compound  symmetry  system  method  remark  result  lab value
Hg₂ZnSeTe₂  I4̄m2  -  PW91  -  theoretical gap between filled and empty levels 0.000 eV  -
rock-salt ScBi  Fm-3m  (001) surface, 12.0 Å film  PBE  doubtful: it includes the strain energy of another functional's geometry  surface energy 0.42 J/m2  -
Ni₆Cu₂AgIn₃  P6̄m2  -  r2SCAN  -  volume 15.5 Å³/atom  -
Ga₂AlN₂P  Cm  Zn-on-Ga substitution (ZnGa) (site 2 of 4), 1 out of 8  PBE  -  lattice constant a 18.06 Å; lattice constant b 3.314 Å; lattice constant c 6.079 Å; mean distance from the doped site to its 4 nearest neighbours 2.181 Å; change in volume per atom -0.696 %  -
Nb2O5  P21/m  sheet, 2 layers  PBE+D2  -  electron affinity 6.38 eV  Nb2O5 (phase not stated): electron affinity 4.25 eV (from conduction band minimum versus vacuum)
chalcopyrite CuInTe₂  -  (110)-oriented surface, t_film = 8.7 Å  HSE06  -  ionization energy 5.25 eV  -
zinc-blende GaSb  F-43m  neutral Sb-on-Ga antisite, 32-atom cell  PBE  -  mean outward shift of the defect site's first shell of neighbours 0.259 Å; largest shift of a host atom 0.259 Å  -
Ni₃Sn₂Bi₂  C2/m  (001)-oriented surface, t_film = 10.5 Å  PBEsol  -  surface energy 0.63 J/m2  -
SnGeO₄  P4̄2₁m  (001)-oriented surface, t_film = 18.3 Å  HSE06  -  theoretical smallest direct gap 1.760 eV  -
cubic LuH₂  -  (110)-oriented surface, t_film = 7.1 Å  MACE-MPA-0 (machine-learned potential)  -  surface energy 1.10 J/m2  -
MgCdSSe  P3m1  (112̄0)-oriented surface, t_film = 12.5 Å  PBEsol  -  ionization energy 5.96 eV  -
MgZnO2  P3m1  neutral Mg-on-Zn antisite (site 2 of 4), 48-atom cell, from the pure elements  vdW-DF-cx  doubtful: it includes the strain energy of another functional's geometry  defect formation energy -2.36 eV  -
GeBi₂Se₄  R3m  -  PET-OMAD-S (machine-learned potential)  doubtful: it includes the strain energy of another functional's geometry  energy of formation -0.31 eV/atom  -
ZnGeHf₂O₆  R3  -  PBEsol  -  mean electron mass 0.69 m_e  -
InGaSb₂  P3m1  (112̄0)-oriented surface, t_film = 6.7 Å  HSE06  -  ionization energy 5.27 eV  -
Ge2SiC  Cm  (010) surface, 4.7 Å film  PBEsol  doubtful  density of states within about 0.2 eV of the Fermi level 0.275 states/eV per atom  -
zinc-blende InSb  F-43m  Si substituting for In, 1 in 16  PBEsol  -  lattice constant a 6.507 Å; mean distance from the doped site to its 4 nearest neighbours 2.642 Å; change in volume per atom -0.858 %  -
gamma-Y2Si2O7  P21/c  (010) surface, 5.4 Å film  PBEsol  -  theoretical band gap 3.76 eV  -
Ni₃Al₂Sb₂  Cm  -  PBE  -  volume 16.3 Å³/atom  -
RuSi₂  Fm3̄m  -  PBE  -  volume 15.2 Å³/atom  -
SnSiO₄  Cmmm  (010)-oriented surface, t_film = 9.7 Å  PBEsol  -  surface energy 1.33 J/m2  -
SnSi₅C₆  P3m1  -  PET-MAD-S 1.6 (machine-learned potential)  -  bulk modulus 196 GPa  -
Ti3Se2O4  C2  neutral O vacancy (site 2 of 3), 27-atom cell, from the pure elements  revPBE  doubtful: it includes the strain energy of another functional's geometry  defect formation energy 5.91 eV  -
Ga₈Te₂Se₅S  P3m1  Br-on-Te substitution (BrTe) (site 2 of 2), 25% Br substitution  PBE+D3(BJ)  -  lattice constant a 3.819 Å; lattice constant c 32.09 Å; mean distance from the doped site to its 3 nearest neighbours 2.792 Å; change in volume per atom -1.325 %  -